Computed values

crystal	space group	case	method	remark	result	measured
CaPt$_{6}$P$_{2}$	Pa-3, No. 205	-	r2SCAN, for the best-conducting or the mean polarisation	above a zero of ε1 at 0.17 eV that is too damped to count	lowest plasmon energy for the electric field along the most conductive direction or averaged over directions 17.91 eV	-
RbLiMoO$_{4}$	Cc, No. 9	-	r2SCAN+rVV10	-	cell volume per atom 18 Å³ per atom	-
Sr3N2	Ia-3	-	G0W0@r2SCAN	-	theoretical E$_{g}$^dir (G0W0, no excitonic effects) 1.23 eV	-
Hf$_{7}$ZrO$_{16}$	P1, No. 1	-	r²SCAN	-	cell volume per atom 11 Å³ per atom	-
SrPdTeO6	P312	-	G0W0 with spin-orbit coupling	-	theoretical energy band gap 3.6 eV	-
Bi$_{4}$Te$_{3}$S$_{3}$	Cm, No. 8	-	rev-vdW-DF2	-	volumetric mass density 7.15 g cm⁻³; energy relative to the most stable decomposition products 10 meV per atom	-
Rb2VO3	Cmcm	-	r2SCAN+U	the magnetic order is undecided	net magnetic moment μ 0.2 μB per atom	-
LiNd$_{2}$S$_{3}$	Immm, No. 71	(103) surface plane	r²SCAN	-	vacuum work function 2.6 eV	-
NbVO$_{5}$	P4/nmm, No. 129	-	r²SCAN	-	cell volume per atom 13 Å³ per atom	-
SrCu$_{2}$GeSe$_{4}$	Ama2, No. 40	-	r2SCAN+rVV10	-	heat of formation -0.8 eV per atom	-
Pt$_{3}$In$_{4}$	R-3m, No. 166	-	r²SCAN	-	volumetric mass density 12.71 g cm⁻³; energy relative to the most stable decomposition products 82 meV per atom; atomization energy per atom 4.34 eV per atom; density of states at the Fermi level 0.33 per eV per atom	-
Sc$_{5}$Ga$_{2}$Sb	Cmcm, No. 63	(110) surface plane	r2SCAN+rVV10	-	γ$_{surf}$ 1.5 J m-2	-
monoclinic Y$_{2}$O$_{3}$	C2/m, No. 12	(401) surface plane	r²SCAN	-	γ$_{surf}$ 1.1 J m-2	Y2O3 (monoclinic, C2/m): mean surface energy = 2.78 J/m² (surface enthalpy)
Ni$_{5}$Zn$_{2}$Sb	Cmmm, No. 65	-	r²SCAN	-	spectral width of the hyperbolic region 0.00 eV; CIE 1976 a,b chroma 11; lightness in CIE L*a*b* colour space 79; a* (CIE 1976 L*a*b*) 2; CIELAB yellow-blue coordinate b* 11; plasma energy (minimum over polarisation directions) 3.16 eV	-
Na$_{5}$WO$_{4}$N	Cmc2$_{1}$, No. 36	-	r2SCAN+rVV10	-	heat of formation -1.7 eV per atom	-
Zn$_{2}$SnGeN$_{4}$	I-4, No. 82	-	r²SCAN	-	net magnetic moment μ 0.0 μB per atom	-
Co3Ni5	P2/m	-	r2SCAN, for the best-conducting or the mean polarisation	above a zero of ε1 at 6.09 eV that is too damped to count	lowest plasmon energy for the electric field along the most conductive direction or averaged over directions 11.68 eV	-
Mn5Co	Cmmm	(001) surface	r²SCAN	-	γ$_{surf}$ 1.8 J m-2	-
TlAg$_{2}$GaSe$_{4}$	I-4, No. 82	(101) surface plane	r2SCAN+rVV10	-	γ$_{surf}$ 0.4 J m-2	-
Li$_{3}$Pd$_{4}$Sb	I4/mmm, No. 139	-	r2SCAN+rVV10	-	B$_{0}$ 104 GPa	-
TiTeS	P3m1	-	r2SCAN+D4	-	monolayer ionization potential 4.92 eV; vacuum level difference across the freestanding monolayer 0.33 eV; theoretical E$_{g}$(monolayer) − E$_{g}$(bulk) 0.00 eV; isolated-layer net areal moment density m/A 0 μB per nm²; E$_{exf}$ per unit area 16.8 meV/Å^2	-
Bi$_{2}$Se$_{3}$	Pnma, No. 62	-	r2SCAN+rVV10	-	Λ$_{50}$ at 300 K (phonon BTE, r2SCAN) 14.6 nm; direction-averaged phonon thermal conductivity of the isotopically pure crystal at 300 K from the Boltzmann transport equation with r2SCAN 0.92 W/(m·K); four-phonon scattering fraction for heat-carrying modes at 300 K from the Boltzmann transport equation with r2SCAN 7.8 %; lattice thermal conductivity along the most conductive direction at 300 K (BTE, r2SCAN) 1.45 W/(m·K)	-
BiO(PO$_{4}$)	P2$_{1}$2$_{1}$2$_{1}$, No. 19	-	HSE	-	theoretical energy band gap 2.4 eV	-
Ca$_{6}$ThO$_{8}$	Fm-3m, No. 225	-	HSE	-	theoretical smallest direct gap 5.30 eV; theoretical electronic band gap E$_{g}$ with SOC included 4.81 eV	-
Ba$_{3}$P$_{6}$O$_{6}$N$_{8}$	P-3, No. 147	-	a fit to the RPA's screening (on r2SCAN's bands)	-	screening parameter 1.41 Å⁻¹	-
As$_{2}$Se$_{3}$	C2/m, No. 12	-	r2SCAN+rVV10	-	heat of formation -0.1 eV per atom	As2Se3 (phase not stated): formation enthalpy = -102.6 kJ/mol
CdAlSbTe	R3m	temperature: 600, carriers: electrons, doping: 19	AMSET, without screening, in r2SCAN with spin-orbit coupling	-	S (AMSET, n$_{e}$ = 10¹⁹ cm⁻³, T = 600 K) -190 μV K⁻¹	-
MgHg7Te8	F-43m	-	r2SCAN+rVV10	-	volumetric mass density 7.35 g cm⁻³; energy relative to the most stable decomposition products 7 meV per atom; atomization energy per atom 1.95 eV per atom; density of states at the Fermi level 0.00 per eV per atom	-
TaV$_{2}$C	P-3m1, No. 164	-	r²SCAN	-	heat of formation -0.3 eV per atom	-
Hg$_{3}$HfSe$_{2}$Cl$_{6}$	P2$_{1}$/c, No. 14	-	r2SCAN+rVV10	-	heat of formation -1.3 eV per atom	-
Ba$_{2}$SnBi$_{2}$	Immm, No. 71	-	r2SCAN+rVV10	-	net magnetic moment μ 0.0 μB per atom	-
Pt$_{2}$Se$_{3}$	R-3m, No. 166	-	r2SCAN+rVV10	-	Λ$_{50}$ at 300 K (phonon BTE, r2SCAN) 80.5 nm	-